Calculated properties

PBEsol+D3(BJ) run on rock-salt CdS (Fm-3m) (remark: doubtful: it includes the strain energy of another functional's geometry) finished: E − E_WZ = 2.14 meV per atom
DFT (r2SCAN) run on HfMo₄NbW₂ (P4/mmm, no. 123) finished: lattice parameter along the a axis = 4.530 Å, unit-cell parameter c = 6.415 Å, crystallographic density D_x = 12.91 g/cm3, nearest-neighbor distance averaged over all atoms = 2.768 Å